- Rh6NiPt (Cmmm): HSE03 electronic DOS in a window of about ±0.2 eV centered on the Fermi energy 0.794 states/eV per atom, spin polarization around the Fermi energy 5.13 %, maximum spin magnetic moment on a single atom 1.422 μ_B
- ZnSbP (P3m1, #156): HSE06 electronic DOS in a window of about ±0.2 eV centered on the Fermi energy 0.274 states/eV per atom, mean magnitude of the group velocity on the Fermi surface 10.07 10⁵ m/s